Computed values

Task: estimate the HSE06 result for interstitial H near the interface of amorphous SiO2 on β-Ga2O3(-201) (5.2 Å into the β-Ga2O3 from interface 1, bonded to 1 O at charge +1, bonded to 1 Ga at charge -1) (remark: one site in one model; a metastable level; the H stays a proton, with its electrons on the stack's own atoms; this method missed its lab check).
Answer: thermodynamic transition level ε(0/-1) relative to the β-Ga$_{2}$O$_{3}$ VBM 3.13 eV, transition level below conduction band of β-Ga2O3 (0/-1) 1.06 eV, (0/-1) charge transition level above the VBM of amorphous SiO$_{2}$ 3.96 eV and separation between the amorphous SiO$_{2}$ conduction-band edge and the 0/-1 trap level, E$_{C}$ − E$_{t}$ 3.52 eV